{"compound": "WCr", "space_group": "Imma, #74", "system": "(001) face, 8.5 Å slab", "method": "HISS+SOC", "work function φ [eV]": 5.07}
{"compound": "ScCu2Si", "space_group": "Cmcm, #63", "system": "(001) face, 9.5 Å slab", "method": "r²SCAN", "work function φ [eV]": 3.96}
{"compound": "lithium", "system": "(0001) slab, slab thickness of about 15 Å", "method": "GGA-PBEsol", "work function φ [eV]": 3.32}
{"compound": "Ti2CO", "space_group": "I41/amd, #141", "system": "(110) face, 7.5 Å slab", "method": "r²SCAN", "work function φ [eV]": 3.05}